ωB97M-V//ωB97X-D3(BJ) gives the gas-phase protolysis Ga(CH3)(NH2)2 + NH3 → Ga(NH2)3 + CH4 a Eckart tunneling factor at the highest transition state (100 °C) of 9.1, a Eckart tunneling factor at the highest transition state (200 °C) of 3.2, a Eckart tunneling factor at the highest transition state (300 °C) of 2.1 and a Eckart tunneling factor at the highest transition state (400 °C) of 1.7.
B3LYP-D4/C-PCM gives the second transition state in the aqueous cleavage of the Ga-O bond of Ga(OH)F(H2O)-OGa(OH)2(H2O) (a cluster model of Ga2O3) by H2O2 (keeping its O-O bond) (3 further explicit waters, etchant at 1 mol/L, a path on which the metal first binds the new group; at this point: 2 H transfers) a Ga-O distance (bond to the leaving group) of 1.940 Å and a magnitude of the imaginary frequency of 657 cm-1.
ωB97M-V//ωB97X-D3(BJ) predicts that the gas-phase dissociation Pd(NH2)(hfac)⁺ → Pd(NH2)⁺ + hfac (hfac: hexafluoroacetylacetonato) (remark: not checked against measurements) has a dissociation energy at 0 K of 2.37 eV.
HSE06-D3//r2SCAN+rVV10 predicts that acetic acid adsorbed on amorphous Si3N4 with 4.3 F and 4.3 NH per nm² (coverage 0.86 per nm², reacted: split into C2H3O2 (on Si) and H (on N), 1 O-H bond opened) (remark: not checked against measurements; one small patch, and a learned potential made the glass; the surface is metastable, as it has a lower form; other products may be lower) has a reactive adsorption energy from the gas (negative if exothermic) of -0.96 eV.
RPBE on r2SCAN geometries predicts that interstitial Ir in Nb in Im-3m (remark: not checked against measurements) has a solution energy (against bulk Ir) of 1.90 eV.
optB88-vdW//rev-vdW-DF2 predicts that CH<sub>2</sub>* on dmpd-precovered Ru(0001) (1.3 dmpd/nm²) (1.59 nm² cell, dmpd: 2,4-dimethylpentadienyl) (remark: the same calculation in rev-vdW-DF2 missed its lab check on clean surfaces) has a formation energy (against CH4(g) and H2(g)) of 0.50 eV.
TASK gives the N_O substitutional defect near the Al<sub>2</sub>O<sub>3</sub>/GaN(0001) interface (2.7 Å into amorphous Al<sub>2</sub>O<sub>3</sub> from interface 1 (Ga face, (0001), of GaN), site bonded to 3 Al) (remark: one site in one model; the same calculation in HSE06 missed its lab check) a transition level above valence band of GaN (0/-1) of 0.92 eV.
r2SCAN+rVV10 on rescaled rev-vdW-DF2 geometries gives Si-terminated NbSi<sub>2</sub>(10-12) with one Nb atom 4.1 Å below the surface replaced by Zr (remark: the same calculation in rev-vdW-DF2 missed its lab check on pure metals) a substitution energy (Zr taken from solid Zr, Nb returned to solid Nb) of 0.27 eV.